First-principles data

formula  case  theory  remark  ΔE_onset (O K-edge XAS, relative to the same atom without the defect) [eV]  O K-edge XAS spectral centroid relative to that of the same atom in the absence of the defect [eV]
amorphous InGaO_x (In/Ga = 1/5)  O atom (of a hydroxyl; neighbours Ga at 2.00 Å (which has 5 O), In at 2.23 Å (6 O), Ga at 2.26 Å (6 O); H at 0.981 Å; 0.98 Å from the defect) at interstitial H (charge +1; as a hydroxyl; nearest metals Ga at 2.4 Å, Ga at 2.6 Å, Ga at 2.7 Å, In at 2.8 Å and In at 2.9 Å)  r²SCAN with a full core hole  such values missed their lab check; a learned potential made the glass  1.79  0.72
amorphous multicomponent oxide with In, Ga and Zn cations in a mole ratio of 2:1:3  O atom (of a hydroxyl; neighbours In at 2.16 Å (which has 6 O), In at 2.22 Å (5 O), Zn at 2.28 Å (5 O); H at 0.964 Å; 0.96 Å from the defect) at interstitial H (charge +1; as a hydroxyl; nearest metals In at 2.7 Å, In at 2.8 Å, Zn at 2.8 Å, Zn at 2.8 Å and Ga at 3.1 Å)  LAK with a full core hole on r²SCAN geometries  such values missed their lab check; a learned potential made the glass; includes a lasting rearrangement of the glass  1.70  1.12
amorphous In-Zn oxide (In:Zn = 1:3)  O atom (neighbours Zn at 1.92 Å (which has 4 O), Zn at 1.93 Å (4 O), In at 2.06 Å (5 O), Zn at 2.32 Å (4 O); 3.52 Å from the defect) at an O vacancy (charge +2; the missing O was bonded to 2 In and 1 Zn; nearest metals In at 2.4 Å, In at 2.4 Å, Zn at 2.7 Å, Zn at 3.0 Å and Zn at 3.4 Å)  r²SCAN with half a core hole  such values missed their lab check; a learned potential made the glass  -0.13  0.04
amorphous multicomponent oxide with In, Ga and Zn cations in a mole ratio of 1:1:2  O atom (neighbours Zn at 1.96 Å (which has 4 O), Zn at 1.98 Å (4 O), Zn at 2.01 Å (4 O), In at 2.20 Å (6 O); 2.57 Å from the defect) at an O vacancy (charge 0; the missing O was bonded to 1 Ga and 3 Zn; nearest metals Ga at 1.4 Å, Zn at 1.7 Å, Zn at 2.0 Å, Zn at 2.2 Å and In at 2.9 Å)  r²SCAN with a full core hole  such values missed their lab check; a learned potential made the glass  -0.04  0.05